Calculated properties

K2NiF4-type Ca₂SiO₄ in #139, (110) biaxial strain, ε = +1% | vdW-DF-cx | computed smallest direct gap 5.125 eV
Ga₂AlAs₂Sb in #156 | PBE | lattice constant a 4.177 Å | lattice constant c 10.22 Å | density 4.710 g/cm³ | mean distance to the nearest neighbour 2.518 Å
Hf₂ZrS₆ in #148, (0001) biaxial strain, ε = +1% | GW (G0W0 from PBE) | computed band gap 1.65 eV
MgTi11Si8 in P4/m, -0.8% biaxial strain in the (001) plane | PBE | density of states within about 0.4 eV of the Fermi level 0.750 states/eV per atom | energy relative to the unstrained cell 1.893 meV/atom | mean in-plane stress, positive in tension -2.041 GPa
Sr2Zn4TlIn in R-3m | PET-OMAD-S (machine-learned potential) | lowest optical phonon at the zone centre (negative if imaginary) 51.58 cm⁻¹
CuBiAsCl in #156 | PBE+D3(BJ) | energy of formation -0.18 eV per atom
Li2TaSbO6 in R-3 | PBE | computed smallest direct gap 3.390 eV
NaC in I41/acd, +1.5% biaxial strain in the (001) plane | RPBE | computed band gap 3.61 eV